Computed values

C-type Y2O3, Zn_Y, charge 0, spin 1/2, on the Y site with 6 O at a mean 2.28 Å, about C1 symmetry, nucleus: Y with 6 O at 2.25 to 2.29 Å, 2.26 Å from the atom with the most spin | HSE06 (remark: a lower, rearranged state exists; the isotropic part lacks core polarization) | isotropic hyperfine constant a of yttrium-89 8.19 MHz | Y-89 axial HFCC b (A∥ = a_iso + 2b) 0.17 MHz